We ran DFT (r2SCAN) on monoclinic ordered Sc0.5Al0.5BN2 in #6 and found that its hole effective mass (harmonic mean over directions) is 1.306 m0 and its highest Γ-point phonon frequency of the simulation cell is 1071 1/cm.
When alpha-AgF2 is calculated with PET-MAD-S 1.6 (machine-learned potential) (remark: doubtful: it includes the strain energy of another functional's geometry), the E_f is -1.31 eV/atom. In experiments on it, the formation enthalpy is -354 kJ/mol (298.15 K).
When α-Fe (111) (11.3 Å film) is calculated with DFT (PBEsol), the mean density of states in a window of roughly ±0.2 eV centred on E_F is 1.148 states/eV per atom, the spin polarisation near the Fermi level is 19.10 % and the largest single-site spin moment (m_max) is 2.741 μB.
We ran DFT (PBE) on the neutral germanium vacancy (VGe) in orthorhombic MgZnGeO4 in #24 (28-atom cell) and found that its average outward displacement of the defect's nearest neighbors is 0.178 angstrom and its maximum host-atom displacement is 0.414 angstrom.
When the neutral germanium vacancy (VGe) in trigonal ordered Ge0.5SiSn0.5C in #156 (24-atom cell) is calculated with AM05, the mean density of states in a window of roughly ±0.4 eV centred on E_F is 0.188 states/eV per atom.
We ran PBE+D3(BJ) on Cr substituting for Mo (site 1 of 3) in WMo3S2Se6 in Cm (1 in 6) (remark: doubtful) and found that its cell parameter a is 25.79 angstrom, its b lattice parameter is 3.233 angstrom, its length of lattice vector c is 5.598 angstrom, its ⟨d_NN⟩ (dopant site, 6-fold coordination) is 2.409 angstrom and its relative variation of the volume per atom is -0.924 %.
We ran HSE06@PBE on monoclinic Na3Li3Cl4I2 (110) in #10 (10.4 Å film) and found that its calculated bandgap is 4.21 eV.
We ran r2SCAN+rVV10 on a neutral phosphorus-on-thallium antisite (PTl) in rhombohedral TlAuP2 in #160 (28-atom cell) and found that its mean density of states in a window of roughly ±0.4 eV centred on E_F is 0.472 states/eV per atom.
When tetragonal Co2ZrSi2 (100) in #139 (5.6 Å film) is calculated with DFT (PBEsol), the surface energy per unit area is 2.86 J/m2.
We ran HSE06@PBE on the neutral tellurium vacancy (VTe) in wurtzite MgTe (36-atom cell) and found that its calculated largest eigenvalue gap in the neighborhood of the Fermi level is 2.125 eV and its calculated occupied-unoccupied gap is 2.125 eV. As measured, undoped MgTe (β, wurtzite, P63mc) has a band gap of 3.49 eV (direct).
We ran HSE06@PBE on the (001) surface of CaWO4 in I41/a (11.5 Å film) and found that its ionization potential is 8.84 eV.
When Cr2ReMoO12 in Pm is calculated with rev-vdW-DF2, the ρ is 5.026 g/cm3, the ⟨d_NN⟩ is 1.735 angstrom, the cell parameter a is 3.816 angstrom, the b lattice parameter is 3.631 angstrom, the length of lattice vector c is 13.79 angstrom and the β angle of the conventional unit cell is 91.05 degrees.